| Compound | Space group | Case | Functional | Remark | Result |
|---|---|---|---|---|---|
| alpha-Al₂O₃ | - | Mg(Al), charge 0, spin 1/2, about C1 symmetry, nucleus: O with 3 Al at 1.87 to 2.05 Å and 1 Mg at 2.34 Å, with the most spin | DD-PBE0 on HSE06 geometries | - | a_iso(¹⁷O) -56.5 MHz; electron–nuclear dipolar coupling constant T for ¹⁷O (A∥ = A_iso + 2T) -117 MHz; ¹⁷O CQ -13.0 MHz; atomic spin population (Voronoi partitioning) 0.755 electrons |
| ZnGaInO₄ | P2/m | V(Zn)-Al(Ga) complex, Ga and Zn ordered in rows, charge -1, spin 1/2, about C1 symmetry, nucleus: O with 1 Ga at 1.90 Å and 1 Zn at 1.99 Å, with the most spin | DD-PBE0 on HSE06 geometries | this charge is never the stable one | a_iso(¹⁷O) -47.4 MHz; electron–nuclear dipolar coupling constant T for ¹⁷O (A∥ = A_iso + 2T) -127 MHz; ¹⁷O CQ -13.7 MHz; atomic spin population (Voronoi partitioning) 0.851 electrons |
| alpha-quartz SiO2 | P3221 | C on O's site next to Mg on Si's site, charge 0, spin 1, about C1 symmetry, nucleus: O with 2 Si at 1.62 Å, 2.97 Å from the atom with the most spin | r2SCAN on HSE06 geometries | the ground state is unsure; in a test radical the isotropic part was over 25% off the all-electron value | a_iso(¹⁷O) -8.77 MHz; electron–nuclear dipolar coupling constant T for ¹⁷O (A∥ = A_iso + 2T) -1.07 MHz |
| wurtzite ZnO | P63mc | vanadium (V, which isn't a vacancy) on Zn's site, charge +2, spin 1/2, about Cs symmetry, nucleus: O with 1 V at 1.81 Å and 3 Zn at 2.09 to 2.13 Å, 1.81 Å from the atom with the most spin, mean of 2 alike | HSE06 hybrid DFT | - | a_iso(¹⁷O) 2.79 MHz; electron–nuclear dipolar coupling constant T for ¹⁷O (A∥ = A_iso + 2T) -6.13 MHz; ¹⁷O CQ 1.30 MHz; EFG asymmetry parameter η 0.24; atomic spin population (Voronoi partitioning) 0.010 electrons; l = 1 component of the spin population in the atom's PAW sphere -0.003 electrons |
| m-HfO₂ | - | Coᵢ, charge +3, spin 1, about Ci symmetry, nucleus: O with 3 Hf at 2.07 to 2.08 Å, 3.64 Å from the atom with the most spin, mean of 2 alike | HSE06 hybrid DFT | - | a_iso(¹⁷O) -0.68 MHz; electron–nuclear dipolar coupling constant T for ¹⁷O (A∥ = A_iso + 2T) -0.64 MHz; ¹⁷O CQ -0.82 MHz; EFG asymmetry parameter η 0.88; atomic spin population (Voronoi partitioning) 0.003 electrons; l = 1 component of the spin population in the atom's PAW sphere 0.003 electrons |
| m-ZrO₂ | - | V(Zr), charge -3, spin 1/2, about C1 symmetry, nucleus: O with 2 Zr at 1.92 to 1.96 Å, 2.86 Å from the atom with the most spin | HSE06 hybrid DFT | this charge is never the stable one | a_iso(¹⁷O) -3.99 MHz; electron–nuclear dipolar coupling constant T for ¹⁷O (A∥ = A_iso + 2T) -2.50 MHz; ¹⁷O CQ 1.37 MHz; EFG asymmetry parameter η 0.30; atomic spin population (Voronoi partitioning) 0.011 electrons; net s-electron spin within the atom's projector augmented-wave sphere 0.001 electrons |
| ZrHfO₄ | Pc | C(O), polar orthorhombic phase, Hf and Zr in alternate (001) planes, charge +3, spin 1/2, on the O site with 2 Hf and 2 Zr at a mean 2.19 Å, about C1 symmetry, nucleus: O with 1 C at 1.39 Å, 2 Zr at 2.19 to 2.34 Å and 1 Hf at 2.25 Å, 1.39 Å from the atom with the most spin | DD-PBE0 on HSE06 geometries | - | a_iso(¹⁷O) -9.08 MHz; electron–nuclear dipolar coupling constant T for ¹⁷O (A∥ = A_iso + 2T) -13.9 MHz; ¹⁷O CQ -6.58 MHz; atomic spin population (Voronoi partitioning) 0.084 electrons |
| bixbyite In2O3 | Ia-3 | Ca on In's site, charge 0, spin 1/2, on the In site with 6 O at a mean 2.18 Å, about C1 symmetry, nucleus: O with 2 In at 2.16 to 2.23 Å and 1 Ca at 2.42 Å, with the most spin | PBEsol on HSE06 geometries | a lower, rearranged state exists | a_iso(¹⁷O) -18.4 MHz; electron–nuclear dipolar coupling constant T for ¹⁷O (A∥ = A_iso + 2T) -72.4 MHz; ¹⁷O CQ -7.76 MHz; atomic spin population (Voronoi partitioning) 0.491 electrons |